Simulation summary

According to r2SCAN on r2SCAN+rVV10 geometries, a surface Ni atom (bonded to 4 Si, and to Cl and Hf of the adsorbate; 0.3 Å above the adsorbate-free surface's top heavy atom) beside intact adsorbed HfCl4 on bare NiSi(010), in the setting Pnma, whose b is the shortest axis (coverage 0.89 per nm²) (remark: the thin slab distorts; the surface is metastable, as it has a lower form) has a ground-state QTAIM charge of Ni of -0.33 e and a q_Bader(Ni) with the core hole (hole charge included) of 0.04 e.